DFT results

Crystal, System, Theory, Remark, Result
amorphous SiO2 (low density), "reaction Si-O + HCl → Si-Cl + H-O of one molecule with one Si-O bond, encounter complex before reaction at one typical 1.63 Å bond, first shell of attacked Si: 4 O, of departing O: 2 Si, angle at O 127°", r2SCAN+rVV10, the glass is a bond-switching model, net Bader charge of the silicon atom under attack 3.26 e; atoms-in-molecules (AIM) net charge of the leaving oxygen -1.62 e; partial charge (Bader) on the molecule's Cl -0.35 e; Bader charge of the transferred hydrogen 0.35 e
hydrogenated amorphous silicon carbide (SiC:H) with 42% H (modelled as Si40C44H60), "reaction Si-C + HBr → Si-Br + H-C of one molecule with one Si-C bond, at one 1.88 Å bond picked as typical, with the attacked Si bonded to 4 C, and the leaving C to 2 H and 2 Si at angles of 107°, 108° and 111° to the bond, at the transition state", r2SCAN+rVV10, the glass is a bond-switching model; a higher saddle may lie on the way, net Bader charge of the silicon atom under attack 2.54 e; atoms-in-molecules (AIM) net charge of the leaving carbon -0.68 e; partial charge (Bader) on the molecule's Br -0.59 e; Bader charge of the transferred hydrogen -0.14 e